Computed values

Task: estimate the hybrid DFT (HSE06) result for ordered Sc0.5Al0.5N (P3m1, No. 156) (-0.8% biaxial strain in the (0001) plane).
Answer: computed smallest direct gap 4.253 eV

Q: What does PET-OMAD-S (machine-learned potential) give for Hg3Cd3S5Se (P3m1)?
A: The shear modulus (Hill average) is 14.96 GPa, the Young's modulus (Hill average) is 41.28 GPa, the elastic constant C11 is 78.14 GPa, the elastic constant C12 is 50.24 GPa, the elastic constant C13 is 41.77 GPa and the elastic constant C33 is 91.46 GPa.

Task: estimate the DFT-PBEsol result for Hf2O6PbSr (Imm2, No. 44).
Answer: formation energy -3.0 eV per atom

Task: estimate the WC result for CsRbH2Br4 (I422).
Answer: elastic constant C33 15.90 GPa, elastic constant C44 5.14 GPa, Poisson's ratio (Hill average) 0.286, longitudinal speed of sound in a polycrystal 2.323 km/s, transverse speed of sound in a polycrystal 1.271 km/s and elastic Debye temperature 132.4 K